Simulation summary

## WScRa2O6 (Fm-3m), neutral point defect W_Sc, 40-atom cell, chemical potentials of the pure elements
optPBE-vdW results
remark: doubtful: it includes the strain energy of another functional's geometry
defect formation energy: 5.5 eV

## 1T-CrTe2 (P-3m1), sheet, 2 layers
r2SCAN+rVV10 results
density of states within about 0.2 eV of the Fermi level: 0.456 states/eV per atom
spin polarisation near the Fermi level: 35.47 %
largest spin moment on one atom: 3.066 μB

## Cu2YbSi2, (100)-oriented film, with a thickness of about 8 Å
PBEsol results
remark: doubtful
density of states within about 0.2 eV of the Fermi level: 1.193 states/eV per atom

## TaMg2N3, (100)-oriented film, film thickness ca. 10 Å, Miller–Bravais indices {11-20} in the hexagonal parent, Ca substitution at the outermost Mg positions
r2SCAN results
ionization energy: 3.0 eV

## ZnIr4Nb3 (P4/mmm), (110) surface, 10.1 Å thick layer
SOGGA results
calculated band gap: 0.0 eV

## Zn6RuFe (Cmcm)
HSE06 results
remark: not the ground state
calculated band gap: 0.0 eV

## MoO2, (111) film, about 8 Å thick, with S for the outermost O
MGGAC results
remark: doubtful
electron affinity: 5.9 eV

## Bi2As2Se3O4 (Amm2)
PBEsol results
volume: 18 Å³/atom

## Sr3GeSe4 (Pmn21), neutral O interstitial, 32-atom cell, from the pure elements
r2SCAN+rVV10 results
defect formation energy: -1.6 eV

## Pt4S5Te3 (Pm), sheet, 2 layers
r2SCAN+D3(BJ)-ATM+SOC results
density of states within about 0.2 eV of the Fermi level: 0.123 states/eV per atom

## CaGeO3 perovskite (Pnma), vanadium dopant on a Ge site, 1/8 substitution
HSE06 results
lattice constant a: 5.301 Å
lattice constant b: 7.430 Å
lattice constant c: 5.268 Å
mean distance from the doped site to its 6 nearest neighbours: 1.919 Å
change in volume per atom: 0.469 %

## La2MgGe2 (P4/mbm), neutral point defect V_Mg, 30 atoms per supercell
r2SCAN+SOC results
density of states within about 0.4 eV of the Fermi level: 0.420 states/eV per atom

## Ni2VTe3 (P2_1/m)
r2SCAN+D3(BJ) results
density of states within about 0.4 eV of the Fermi level: 0.643 states/eV per atom

## VNb2TaN4 (P-6m2), neutral point defect Nb_V, 32 atoms per supercell
HSE06 results
density of states within about 0.4 eV of the Fermi level: 0.054 states/eV per atom

## SnNi2Hf2 (P4_2/mnm), (100) surface, 3.5 Å thick layer
r2SCAN+rVV10 results
work function: 3.9 eV

## Al2Ga3InN6 (P31m)
r2SCAN results
lattice constant a: 5.570 Å
lattice constant c: 5.192 Å

## AgRh3Sr2Sb4 (P-4m2), neutral point defect Rh_Sb (site 2 of 3), 30 atoms per supercell
BEEF-vdW results
density of states within about 0.4 eV of the Fermi level: 0.652 states/eV per atom

## CaPt4P2 (P42/mnm), neutral Pt vacancy, 28-atom cell
LDA results
density of states within about 0.4 eV of the Fermi level: 0.455 states/eV per atom

## Nb8V2Mo, (100) film, about 8 Å thick (on the ordered crystal's own axes), with W for the outermost V
optB88-vdW results
remark: doubtful
density of states within about 0.2 eV of the Fermi level: 0.991 states/eV per atom

## Fe3W2P (P6_3/mmc)
PBEsol+DMFT results
largest lasting moment of a d shell in the paramagnet: 0.520 μB
largest instantaneous moment of a d shell: 1.800 μB

## CuGaSn3O8 (Cm), neutral O vacancy (site 2 of 6), 26-atom cell, from the pure elements
SevenNet-0 (machine-learned potential) results
defect formation energy: 3.1 eV

## TaWMo (Fmm2)
r2SCAN+rVV10 results
density of states within about 0.2 eV of the Fermi level: 0.465 states/eV per atom
mean Fermi velocity: 7.542 10⁵ m/s

## AgPdCa4 (P4/mcc), (101) surface, 9.5 Å thick layer
r2SCAN+rVV10 results
density of states within about 0.2 eV of the Fermi level: 0.652 states/eV per atom

## GaZr6Sb2 (P-62m)
PBEsol results
volume: 21 Å³/atom

## rhombohedral BiBaO3, point defect Sn_Bi (site 1 of 2), 1/6 substitution
PBEsol results
substitution energy: -1.8 eV

## CdPb3SeTe3 (Cm), (010) surface, 11.0 Å thick layer
r2SCAN results
electron affinity: 3.9 eV

## epsilon-InSe (P-6m2), point defect Ni_In (site 2 of 2), 1/16 substitution
rVV10 results
net spin moment of the cell: 1 μB
largest spin moment on one atom: 0.704 μB

## Ir3Mg (I4/mmm), neutral point defect H_i, 32-atom host supercell, Ir-rich regime
HSE06 results
remark: doubtful: it includes the strain energy of another functional's geometry
defect formation energy: 0.2 eV

## Zr3GeO8 (I-42m), point defect Ti_Zr (8-fold site), 1/12 substitution
LDA results
remark: doubtful: it includes the strain energy of another functional's geometry
substitution energy: 2.3 eV

## Al2CuAgSe4 (I-42m)
LDA results
mean electron mass: 0.09 m_e

## NaCs2As (P6_3/mmc)
PBEsol results
remark: doubtful: it relaxed to a cell whose proportions differ from the given one's by over 8%
hole mass (harmonic mean over directions): 2.463 m_e
shear modulus (Hill average): 7.16 GPa
Young's modulus (Hill average): 17.82 GPa
elastic constant C11: 26.93 GPa
elastic constant C12: 10.42 GPa
elastic constant C13: 8.86 GPa

## K3AlO3 (C2/m), Pb substituting for Al, 1 in 4
r2SCAN+rVV10 results
net spin moment of the cell: 1 μB
largest spin moment on one atom: 0.235 μB